Calculated properties

MgZnTe2, thin (110)-oriented layer, around 11 angstroms thick, outermost tellurium swapped out for selenium by HSE06 -> calculated band gap 2.61 eV
PbO2 (plumbic oxide) [Pnma], Pt_Pb, 1 in every 8 substituted by vdW-DF3-opt1 (remark: doubtful: the average over energy may be far from the value at the Fermi level itself, and can even change the other way) -> average DOS within approximately ±0.4 eV of the Fermi level 0.278 states/eV per atom